Simulation summary

## Na2O (P42/mnm)
DFT-PBEsol results
C33: 93.87 GPa
C44: 25.64 GPa
Poisson's ratio ν_H in the Hill approximation: 0.294

## Sn₃VS₃Se₅ (P3m1, trigonal)
rev-vdW-DF2 results
calculated VBM–CBM gap: 0.00 eV

## Mn4NiAl5 (P4/mmm), +2% biaxial strain in the (100) plane
DFT-r2SCAN results
cell parameter along the c axis: 17.81 Å
theoretical density: 5.081 g cm⁻³
mean nearest-neighbor separation: 2.620 Å
shortest Al nearest-neighbour distance: 2.494 Å
longest Al bond length in the first coordination shell: 2.791 Å
strain component in the direction normal to (100): -0.724 %

## VPt8 (I4/mmm)
DFT-PBEsol results
reflectance R at λ = 589 nm: 75.60 %
n(589 nm): 2.596
n(193 nm): 1.293
k at 193 nm: 1.526

## FeCo₁₀Ni (Pmm2, orthorhombic), at p = 5 GPa
DFT-PBEsol results
net magnetic moment μ: 1.56 μB per atom

## C10H6Cl2N2S2 (P-1), at 3 GPa
r2SCAN+D3(BJ) results
reciprocal of the direction-averaged inverse hole effective mass: 3.504 m0

## CaZnSSe (R3m, rhombohedral)
DFT (LDA) results
cell volume per atom: 25.5 Å³/atom

## Cd₂ZnSSe₂ (Cmc2₁, orthorhombic), +2.4% strain along [100], no Poisson relaxation
DFT-HSE06 results
calculated VBM–CBM gap: 1.94 eV

## Ba₂La₂O₅ (P2₁/c, monoclinic), (001)-plane biaxial strain: -0.75%
DFT-r2SCAN results
calculated lowest direct band-gap energy E_dir: 4.372 eV

## C4H5N3Se (P-1), on the lattice of C4H5N3S
SOGGA11 results
CBM effective mass: 2.74 m0

## HfTaF6 (Fm-3m)
DFT-r2SCAN results
remark: doubtful: a missing or small moment may come from starting with too little spin, or none
E_form: -3.05 eV/atom

## Ti₅VSn₂O₂ (Amm2, orthorhombic), at p = 3 GPa
DFT-PBEsol results
cell volume per atom: 14.1 Å³/atom

## CuHg2GaS4 (Fmm2)
DFT-HSE06 results
calculated VBM–CBM gap: 1.08 eV

## Mg₄ZrAg₅ (P4/mmm, tetragonal), (110)-plane biaxial strain: +0.5%
DFT-r2SCAN results
electronic density of states near the Fermi level (within about 0.2 eV): 0.461 states/eV per atom
energy difference ΔE with respect to the unstrained lattice: 0.389 meV per atom
average in-plane normal stress (+ tensile, − compressive): 0.733 GPa

## K₂AuCuTe₂ (C2/m, monoclinic)
B3LYP results
calculated lowest direct band-gap energy E_dir: 2.770 eV

## CH₈N₄O₄Te (P-1, triclinic)
vdW-DF2 results
remark: doubtful: it includes the strain energy of another functional's geometry
E_form: -0.38 eV/atom

## yttrium sulfide (Y₂S₃) (Fddd, orthorhombic)
PBE0 results
absorption edge at α = 10 μm⁻¹: 4.225 eV
reflectance R at λ = 589 nm: 15.81 %
n(589 nm): 2.321
k at 589 nm: 0.000
n(193 nm): 2.531
k at 193 nm: 0.818
measured: Y2S3 (P21/m): refractive index 2.61 (at 589 nm)

## RhNi₂Cu₂Al₅ (P4mm, tetragonal), (001)-plane biaxial strain: -1%
SevenNet-l3i5 (machine-learned potential) results
cell volume per atom: 12.8 Å³/atom

## hexagonal zirconium monoxide
LDA (VWN) results
calculated VBM–CBM gap: 0.00 eV

## Y2Al3BN6 (R3)
SCAN+rVV10 results
remark: doubtful: it includes the strain energy of another functional's geometry
E_form: -1.50 eV/atom

## VCu₈ (I4/mmm, tetragonal), cell parameters taken from VRh₈
DFT-r2SCAN results
net magnetic moment μ: 0.34 μB per atom

## Mg₈SeTe₇ (R3m, rhombohedral)
MACE-MPA-0 (machine-learned potential) results
E_form: -0.94 eV/atom

## Co₆GaAl₅ (Cmmm, orthorhombic), (001)-plane biaxial strain: +1%
DFT-HSE06 results
electronic density of states near the Fermi level (within about 0.4 eV): 0.270 states/eV per atom
energy difference ΔE with respect to the unstrained lattice: 2.796 meV per atom
average in-plane normal stress (+ tensile, − compressive): 4.026 GPa

## KLuO2 (P63/mmc), at 10 GPa
DFT-r2SCAN results
cell volume per atom: 14.0 Å³/atom